{"formula": "silicon (111) surface with one Si–H bond per top-layer atom", "case": "reaction Si-H* + Zr(NMe2)4 → Si-Zr(NMe2)3* + HNMe2 (ligand exchange on a hydrogen-ended surface), cell area 1.15 nm²", "xc": "transition-state theory on rev-vdW-DF2//r²SCAN+rVV10", "remark": "not checked against measurements; a lower path may exist", "log10(k_f/s⁻¹) at 100 °C starting from the adsorbed pre-reaction complex": 6.4, "log10(k_f/s⁻¹) at 200 °C starting from the adsorbed pre-reaction complex": 7.8, "log10(k_f/s⁻¹) at 300 °C starting from the adsorbed pre-reaction complex": 8.7, "log10(k_f/s⁻¹) at 400 °C starting from the adsorbed pre-reaction complex": 9.3}
{"formula": "one adsorbed Zr atom on an Zn(0001) substrate", "xc": "r²SCAN+rVV10", "remark": "this method missed its lab check on barriers", "surface migration energy by the hopping mechanism, easiest direction [eV]": 0.877}